V5MnSi2 (P-4m2, No. 115), As incorporated on the Si sublattice, sublattice concentration 1/8 | HSE06 | energy of substitution: -0.08 eV
WSn3S5Se3 (Cm, No. 8), As incorporated on the S sublattice (site 1 of 3), sublattice concentration 1/10 | PBEsol (remark: doubtful: the cell isn't fully relaxed) | energy of substitution: 1.52 eV
SrCu4As2 (P42/mnm, No. 136), Ag incorporated on the Cu sublattice, sublattice concentration 1/16 | HSE06 | energy of substitution: 0.15 eV
Al5PSb4 (Cm), Ge substituting for P, 1 in 5 | PET-MAD-S 1.6 (machine-learned potential) | energy of substitution: 1.42 eV